Calculated properties

* GaPd4Ca2Ge3 in P-4m2, #115: r²SCAN ε″ (interband, 3 eV) 4.2, ε″ (interband, 5 eV) 6.4
* GaCu2Ac3O9 in P-3m1, #164: r²SCAN energy offset ΔE to the next same-spin valence band 0.71 eV
* ZnAu6Ag5 in C2/m, #12: r²SCAN silver 4d density of states at the Fermi energy per eV per silver atom 0.043, gold 5d density of states at the Fermi energy per eV per gold atom 0.091, zinc 3d density of states at the Fermi energy per eV per zinc atom 0.005
* Ba6RhN2Br3 in C2/m: r2SCAN+rVV10 n-type DOS effective mass 3.7 m_0, CB effective density of states at 300 K 1.8e+20 cm⁻³, gap to the next-higher conduction band 0.24 eV, effective mass of a hole (m*_h) 2.5 m_0, density-of-states mass m_d* for holes 4.2 m_0, effective density of states in the valence band at 300 K 2.2e+20 cm⁻³
* KSc(C2O4)2·2H2O in P6222, #180: r2SCAN+rVV10 Sc quadrupolar coupling magnitude 15.9 MHz, frequency of the uppermost Sc NQR line 3.40 MHz, V_zz(H) 3.88 ×10²¹ V/m², electric field gradient asymmetry η at the hydrogen nucleus 0.11, H quadrupolar coupling magnitude 0.268 MHz, frequency of the uppermost H NQR line 0.209 MHz
* CdCaF4 in P4/mmm, #123: r2SCAN shifted to the HSE06 gap direct absorption onset at α = 1 μm⁻¹ 7.21 eV, calculated energy difference ΔE (absorption onset minus band gap) 0.83 eV, direct absorption onset at α = 10 μm⁻¹ 7.58 eV, optical absorption coefficient for vertical transitions at a wavelength of 589 nm 0.00 per μm, theoretical maximum power conversion efficiency of a 0.5 μm thick solar cell from direct absorption 0.0 %
* Al3AuNi2Zr3 in P-62m, #189: r²SCAN calculated band gap E_g 0.00 eV
* Ga2Ir2SrB in P4/mmm, #123: r²SCAN reflectance at 450 nm 41 %, reflectance at 550 nm 39 %, reflectance at 633 nm 47 %, reflectance at 650 nm 46 %
* AuRh2S4 in Fd-3m: r²SCAN average Bader volume of Au 23.6 Å3, average Bader volume of Rh 14.0 Å3, average Bader volume of S 18.7 Å3
* GaNa3S3 in P21/c, #14: r2SCAN + SOC hole-band spin splitting 0.00 meV, valence-band linear Rashba/Dresselhaus spin-splitting coefficient 0.00 eV Å, conduction band spin-splitting energy 0.00 meV, conduction-band spin-splitting coefficient α 0.00 eV Å
* aluminium niobate in Pnc2, #30: r²SCAN valence-band separation E_v1 − E_v2 0.30 eV
* TaScCa2O6 in P21/m, #11: r²SCAN volume 12.2 Å³ per atom